Relaxed structures from a DFT study of Zn at the Σ19 (331)[1-10] symmetric tilt grain boundary in fcc Cu

They can include metastable forms and reference structures, such as a clean host or a free molecule. Learned potentials proposed many of the starting structures, and made any amorphous part.

A bicrystal and its third vector (Cu223Zn), relaxed in r2SCAN:
224
Lattice="10.1135 0 0.0002 5.0567 11.0209 0.0033 0.0004 0.0068 23.3946" pbc="T T T"
Cu 8.847 10.602 0.05
Cu 6.319 10.601 0.051
Cu 11.377 10.602 0.05
Cu 13.905 10.601 0.051
Cu 3.791 7.376 0.923
Cu 6.32 7.377 0.923
Cu 8.848 7.376 0.922
Cu 11.376 7.376 0.922
Cu 2.527 1.467 1.104
Cu 5.055 1.468 1.103
Cu 7.584 1.467 1.104
Cu 10.112 1.467 1.105
Cu 3.791 3.493 1.728
Cu 6.32 3.493 1.728
Cu 8.848 3.493 1.728
Cu 11.376 3.493 1.728
Cu 5.055 9.277 1.768
Cu 7.583 9.277 1.767
Cu 10.112 9.277 1.764
Cu 12.641 9.277 1.767
Cu 5.055 5.64 2.308
Cu 7.584 5.64 2.307
Cu 10.112 5.64 2.305
Cu 12.64 5.64 2.308
Cu 1.263 0.136 2.718
Cu 3.791 0.136 2.716
Cu 6.319 0.136 2.716
Cu 8.848 0.136 2.718
Cu 3.791 7.705 3.338
Cu 6.319 7.705 3.338
Cu 8.848 7.704 3.336
Cu 11.376 7.704 3.336
Cu 2.527 2.159 3.479
Cu 5.055 2.16 3.478
Cu 7.584 2.159 3.479
Cu 10.112 2.16 3.48
Cu 3.791 4.248 4.107
Cu 6.319 4.247 4.107
Cu 8.848 4.248 4.106
Cu 11.376 4.248 4.106
Cu 5.055 9.698 4.284
Cu 7.584 9.697 4.282
Cu 10.112 9.696 4.277
Cu 12.64 9.697 4.282
Cu 5.055 6.259 4.912
Cu 7.584 6.259 4.91
Cu 10.112 6.258 4.909
Cu 12.641 6.259 4.911
Cu 1.263 0.691 5.147
Cu 3.791 0.691 5.142
Cu 6.32 0.691 5.142
Cu 8.848 0.691 5.147
Cu 5.055 2.749 5.847
Cu 10.112 2.749 5.849
Cu 2.525 2.751 5.846
Cu 7.585 2.751 5.846
Cu 3.792 8.262 5.848
Cu 6.319 8.262 5.848
Cu 8.847 8.26 5.846
Cu 11.377 8.26 5.846
Cu 3.792 4.807 6.548
Cu 6.319 4.807 6.548
Cu 8.848 4.808 6.547
Cu 11.376 4.808 6.547
Cu 5.055 10.263 6.787
Cu 7.583 10.261 6.785
Cu 10.112 10.258 6.773
Cu 12.642 10.261 6.785
Cu 5.056 6.824 7.412
Cu 7.582 6.822 7.408
Cu 10.112 6.824 7.407
Cu 12.643 6.822 7.409
Cu 1.261 1.252 7.592
Cu 3.785 1.258 7.582
Cu 6.326 1.258 7.582
Cu 8.85 1.252 7.592
Cu 2.525 3.341 8.216
Cu 5.056 3.34 8.216
Cu 7.586 3.341 8.216
Cu 10.112 3.342 8.216
Cu 6.318 8.817 8.363
Cu 8.843 8.809 8.361
Cu 11.382 8.808 8.361
Cu 13.907 8.817 8.363
Cu 3.792 5.362 8.972
Cu 6.319 5.362 8.972
Cu 8.848 5.365 8.97
Cu 11.377 5.365 8.97
Cu 5.056 10.88 9.396
Cu 7.573 10.88 9.401
Zn 10.112 10.879 9.407
Cu 12.652 10.88 9.401
Cu 5.056 7.239 9.926
Cu 7.579 7.237 9.921
Cu 10.112 7.237 9.92
Cu 12.646 7.237 9.922
Cu 1.26 2.015 9.971
Cu 3.782 2.022 9.979
Cu 6.329 2.022 9.979
Cu 8.851 2.015 9.971
Cu 2.524 4.049 10.594
Cu 5.056 4.046 10.594
Cu 7.588 4.049 10.594
Cu 10.112 4.046 10.593
Cu 6.318 9.135 10.784
Cu 8.841 9.116 10.798
Cu 11.384 9.116 10.798
Cu 13.907 9.136 10.784
Cu 8.849 5.936 11.649
Cu 11.376 5.936 11.65
Cu 1.261 0.414 11.749
Cu 8.851 0.414 11.749
Cu 3.791 5.93 11.652
Cu 6.32 5.93 11.652
Cu 3.784 0.413 11.761
Cu 6.328 0.413 11.761
Cu 3.791 3.641 12.618
Cu 6.321 3.641 12.618
Cu 8.85 3.648 12.621
Cu 11.376 3.648 12.621
Cu 5.056 9.553 12.808
Cu 7.579 9.554 12.811
Cu 10.113 9.555 12.812
Cu 12.646 9.555 12.811
Cu 3.792 7.528 13.431
Cu 6.319 7.528 13.431
Cu 8.848 7.53 13.43
Cu 11.378 7.53 13.43
Cu 2.524 1.746 13.468
Cu 5.056 1.744 13.468
Cu 7.587 1.746 13.468
Cu 10.113 1.745 13.465
Cu 2.528 5.381 14.007
Cu 5.056 5.379 14.006
Cu 7.584 5.381 14.007
Cu 10.112 5.384 14.008
Cu 6.319 10.888 14.42
Cu 8.847 10.888 14.421
Cu 11.378 10.888 14.422
Cu 13.906 10.888 14.421
Cu 3.791 3.319 15.036
Cu 6.32 3.319 15.036
Cu 8.849 3.32 15.037
Cu 11.376 3.32 15.037
Cu 5.056 8.862 15.182
Cu 7.584 8.862 15.183
Cu 10.112 8.862 15.184
Cu 12.641 8.862 15.183
Cu 3.792 6.773 15.808
Cu 6.319 6.773 15.808
Cu 8.848 6.774 15.807
Cu 11.377 6.774 15.807
Cu 2.527 1.327 15.983
Cu 5.056 1.327 15.983
Cu 7.585 1.327 15.983
Cu 10.112 1.328 15.983
Cu 2.528 4.763 16.613
Cu 5.056 4.763 16.613
Cu 7.584 4.763 16.613
Cu 10.113 4.764 16.613
Cu 6.32 10.332 16.846
Cu 8.848 10.332 16.847
Cu 11.377 10.332 16.847
Cu 13.905 10.332 16.846
Cu 3.792 2.763 17.548
Cu 6.32 2.763 17.548
Cu 8.848 2.763 17.548
Cu 11.377 2.763 17.548
Cu 5.056 8.273 17.549
Cu 7.584 8.273 17.549
Cu 12.641 8.273 17.549
Cu 10.113 8.273 17.55
Cu 3.792 6.215 18.251
Cu 6.32 6.215 18.251
Cu 8.848 6.215 18.25
Cu 11.377 6.215 18.251
Cu 2.527 0.762 18.483
Cu 5.056 0.762 18.483
Cu 7.584 0.762 18.483
Cu 10.113 0.762 18.482
Cu 2.528 4.2 19.113
Cu 5.056 4.2 19.114
Cu 7.584 4.2 19.113
Cu 10.113 4.2 19.113
Cu 6.32 9.773 19.288
Cu 8.848 9.772 19.289
Cu 11.377 9.772 19.289
Cu 13.905 9.773 19.288
Cu 5.056 7.684 19.916
Cu 7.584 7.684 19.916
Cu 10.113 7.684 19.917
Cu 12.641 7.684 19.916
Cu 1.263 2.206 20.058
Cu 3.791 2.207 20.058
Cu 6.32 2.207 20.058
Cu 8.849 2.206 20.058
Cu 3.792 5.66 20.678
Cu 6.32 5.66 20.678
Cu 8.848 5.66 20.677
Cu 11.377 5.66 20.677
Cu 2.527 0.144 21.088
Cu 5.056 0.143 21.089
Cu 7.584 0.143 21.089
Cu 10.113 0.144 21.089
Cu 2.527 3.78 21.626
Cu 5.056 3.78 21.627
Cu 7.584 3.78 21.626
Cu 10.113 3.78 21.626
Cu 6.32 9.018 21.666
Cu 8.848 9.017 21.667
Cu 11.377 9.017 21.667
Cu 13.905 9.018 21.666
Cu 5.056 6.993 22.291
Cu 7.584 6.992 22.291
Cu 10.113 6.991 22.291
Cu 12.641 6.992 22.291
Cu 1.263 1.881 22.473
Cu 3.791 1.881 22.473
Cu 6.321 1.881 22.473
Cu 8.849 1.881 22.474
Cu 3.792 5.104 23.343
Cu 6.32 5.104 23.343
Cu 8.848 5.104 23.343
Cu 11.377 5.104 23.343

A bicrystal and its third vector (Cu55Zn), relaxed in r2SCAN:
56
Lattice="2.5284 0 0 0 11.0209 0.0109 0.0004 0.0231 23.4258" pbc="T T T"
Cu 1.265 10.598 0.045
Cu 1.264 7.377 0.915
Cu 0.001 1.457 1.105
Cu 1.265 3.484 1.722
Cu 0 9.277 1.76
Cu 0 5.635 2.297
Cu 1.264 0.131 2.721
Cu 1.264 7.705 3.331
Cu 0 2.156 3.48
Cu 1.264 4.245 4.101
Cu 0 9.693 4.279
Cu 2.528 6.26 4.901
Cu 1.264 0.688 5.148
Cu 0 2.749 5.847
Cu 1.264 8.262 5.846
Cu 1.264 4.81 6.535
Cu 2.528 10.257 6.783
Cu 2.528 6.828 7.397
Cu 1.264 1.265 7.591
Cu 2.528 3.348 8.218
Cu 1.264 8.807 8.382
Cu 1.264 5.367 8.949
Zn 2.527 10.884 9.458
Cu 2.528 7.221 9.918
Cu 1.263 2.065 10.007
Cu 2.528 4.106 10.603
Cu 1.262 9.072 10.86
Cu 1.264 5.981 11.682
Cu 1.264 0.44 11.79
Cu 1.264 3.676 12.626
Cu 2.528 9.601 12.855
Cu 2.528 1.783 13.492
Cu 1.264 7.574 13.458
Cu 2.528 5.417 14.022
Cu 1.264 10.932 14.46
Cu 1.264 3.359 15.054
Cu 2.528 8.902 15.221
Cu 1.264 6.808 15.83
Cu 0 1.372 16.015
Cu 0 4.799 16.636
Cu 1.264 10.374 16.881
Cu 1.265 2.802 17.575
Cu 0.001 8.309 17.58
Cu 1.265 6.248 18.273
Cu 0.001 0.801 18.517
Cu 0.001 4.233 19.139
Cu 1.265 9.809 19.321
Cu 0.001 7.718 19.943
Cu 1.265 2.243 20.091
Cu 1.265 5.694 20.7
Cu 0.001 0.177 21.126
Cu 0.001 3.816 21.655
Cu 1.265 9.043 21.697
Cu 0.001 7.017 22.318
Cu 1.265 1.92 22.509
Cu 1.265 5.131 23.374
